Computed values

## rhombohedral Na2PbHgCl6 (space group R3), +0.75% uniaxial strain along [1-100]
DFT-PBEsol results
ε_s: 12.5

## orthorhombic NaInH4 (space group Cmcm)
DFT-PBEsol results
ε_s: 8.0

## tetragonal Li6S2Se (space group I4/mmm), +0.75% biaxial strain in the (001) plane
DFT-PBEsol results
ε_s: 7.8

## rhombohedral Ca2BiSbO6 (space group R-3), at 2 GPa
DFT (r2SCAN) results
ε_s: 22.4

## rhombohedral RbAg2RhF6 (space group R-3), +1.6% biaxial strain in the (11-20) plane
DFT (r2SCAN) results
ε_s: 6.2

## MgCd2Te3 (space group Cmc21), -1.5% uniaxial strain along [001]
DFT-PBEsol results
remark: doubtful
ε_s: 9.9

## rhombohedral CaIn2PbBr6 (space group R3), +3% uniaxial strain along [0001]
DFT-PBEsol results
ε_s: 14.2

## BaCaPH (space group P63mc)
DFT-PBEsol results
ε_s: 13.2

## tetragonal AgCuZnSiS4 (space group I-4)
DFT-PBEsol results
remark: doubtful
ε_s: 9.9

## triclinic ZnGaAlSeTe3 (space group P1)
DFT-PBEsol results
ε_s: 11.8

## α-AlF3 (space group R-3c)
r2SCAN+D3(BJ)-ATM results
ε_s: 4.8
experimental value: static permittivity 6

## tetragonal ordered Cs0.5Rb0.5LiS (space group P4mm)
DFT (r2SCAN) results
ε_s: 8.4